First-principles data

formula, system, method, remark, result
a-Hf0.6Zn0.4O0.97N0.42 deposited on Si, -, r2SCAN with hybrid band edges, a learned potential made the glass; this method failed its lab check, electron tunneling barrier 0.796 eV; hole tunneling barrier 1.948 eV
Cd(OH)2 homobilayer, -, r2SCAN+rVV10, -, interlayer separation energy 0.565 J m⁻²; in-plane interlayer spring constant per unit area (k_∥) 47.6 GPa/nm; van der Waals gap (nucleus to nucleus) 0.441 angstrom
PbF2(110) [Fm-3m] grown on RbBr(110) [Fm-3m], -, r2SCAN+rVV10, -, work of interfacial separation 0.30 J m⁻²; smallest cross-interface atomic separation 2.74 angstrom; interfacial dipole -0.07 eV
TaS2 on top of SiGe(110), -, DFT (r2SCAN), -, interface energy 0.75 J m⁻²
MoS2(0001) [P63/mmc] on a SrTiO3(100) [Pm-3m] substrate, -, r2SCAN+rVV10 with HSE06 band edges, -, valence-band edge of MoS2 above that of SrTiO3 1.15 eV; conduction-band edge of MoS2 above that of SrTiO3 -0.74 eV
In0.5625Al0.1875Ga0.25As0.8125P0.1875/InP interface grown on InP(110), -, HSE06+SOC, -, conduction-band edge of InP above that of In0.5625Al0.1875Ga0.25As0.8125P0.1875 0.089 eV; valence-band edge of In0.5625Al0.1875Ga0.25As0.8125P0.1875 above that of InP 0.285 eV; calculated band gap of In0.5625Al0.1875Ga0.25As0.8125P0.1875 1.010 eV; calculated band gap of InP 1.384 eV
vertical MoSeTe/WS2 heterostructure of monolayers, -, r2SCAN+rVV10 with HSE06 band edges, this method failed a lab check: barrier for holes, valence-band edge of WS2 above that of MoSeTe -0.805 eV
Ca5P3O12F(10-11) [P63/m] grown on SnS(100) [Pnma], -, r2SCAN+rVV10, -, work of interfacial separation 0.38 J m⁻²; smallest cross-interface atomic separation 2.24 angstrom; interfacial dipole -0.43 eV
ScPt3(111) [Pm-3m] grown on MgCu2(111) [Fd-3m], -, r2SCAN+rVV10, -, work of interfacial separation 3.71 J m⁻²; smallest cross-interface atomic separation 2.57 angstrom; contact potential difference 0.40 eV
TiSi2(021) [Cmcm] grown on HfS3(001) [P21/m], -, r2SCAN+rVV10, this method failed a lab check: work of separation, work of interfacial separation 0.75 J m⁻²
a-Al2Hf2O7 deposited on single-layer WSe2, -, r2SCAN with hybrid band edges, a learned potential made the glass; this method failed its lab check, electron tunneling barrier 1.553 eV; hole tunneling barrier 3.326 eV
ScSe(100) [Fm-3m]/GeSe(100) [Pnma] interface, -, r2SCAN+rVV10 with HSE06 band edges, this method failed a lab check: a barrier's change between two metals on one substrate, φ_Bn 0.24 eV; φ_Bp 1.09 eV
Al(001) on a C54-structured TiSi2(001) substrate, -, r2SCAN+rVV10, -, work of separation (WoS) 2.54 J m⁻²; adhesion work (no more than twice the surface energy of the metal) 2.39 J m⁻²; contact angle 0 deg; interfacial separation 2.12 angstrom
GeO2(10-10) [P3121] grown on single-layer WS2, -, r2SCAN+rVV10, this method missed its lab check, out-of-plane static permittivity of the film's bulk crystal 6.02; surface-normal component of the film material's bulk electronic dielectric tensor 2.99
crystalline Ti3AlN4 on amorphous ZrO2 with 4.5 O/nm² between them, -, r2SCAN with HSE06 band edges, a learned potential made the glass; doubtful, φ_Bp 3.249 eV
substitutional C on the Si site at the ScSi(010)/Si(001) interface, 1.69×10¹⁴ per cm², hybrid DFT (HSE06), another sort of site lies lower; the Fermi level reaches a band edge; a lone dopant may differ; an idealized interface; the same calculation in r2SCAN failed its lab check, ΔSBH for electrons (doped − undoped) 0.32 eV
In0.375Ga0.625As0.625P0.375/AlAs interface grown on GaAs(001), -, HSE06+SOC, -, conduction-band edge of AlAs above that of In0.375Ga0.625As0.625P0.375 0.218 eV; valence-band edge of In0.375Ga0.625As0.625P0.375 above that of AlAs 0.501 eV; calculated band gap of In0.375Ga0.625As0.625P0.375 1.252 eV; calculated band gap of AlAs 1.971 eV
Pt(111) on a TaSi2(10−11) substrate, -, r2SCAN+rVV10, -, interfacial separation 1.62 angstrom
TiW(110) [Fd-3m] [bcc (110)]/LaAlO3(10-14) [R-3c] interface, -, r2SCAN+rVV10 with HSE06 band edges, this method failed a lab check: a barrier's change between two metals on one substrate, φ_Bn 0.92 eV; φ_Bp 4.32 eV
NbS2/single-layer WS2, -, r2SCAN+rVV10 with HSE06 band edges, "this method failed a lab check: a barrier's change between two contacts, against spectra", φ_Bn 1.972 eV; φ_Bp 0.095 eV
AlInP2(100) [P-4m2] [zincblende (110)] on a Sr2Nb2O7(010) [Cmc21] substrate, -, r2SCAN+rVV10 with HSE06 band edges, -, valence-band edge of AlInP2 above that of Sr2Nb2O7 3.73 eV; conduction-band edge of AlInP2 above that of Sr2Nb2O7 1.86 eV
C(0001) [P63/mmc] grown on SrNb4O6(001) [P4/mmm], -, r2SCAN+rVV10, -, work of interfacial separation 0.81 J m⁻²; smallest cross-interface atomic separation 2.97 angstrom; contact potential difference 2.91 eV
BiS2(10-1) [C2/m] on a MgSiAs2(001) [I-42d] substrate, -, r2SCAN+rVV10 with HSE06 band edges, -, valence-band edge of BiS2 above that of MgSiAs2 -0.42 eV
Er(10-10) [P63/mmc] grown on WC(10-10) [P-6m2], -, r2SCAN+rVV10, -, work of interfacial separation 4.13 J m⁻²; smallest cross-interface atomic separation 2.40 angstrom; contact potential difference -1.92 eV